Computed values

r2SCAN-L gives Cs<sub>2</sub>Tl<sub>2</sub>NiPdSe<sub>4</sub> (Pmm2) (SL with (m, n) = (1, 1)) (remark: doubtful: it includes the strain energy of another functional's geometry) a formation energy per atom of -0.67 eV/atom.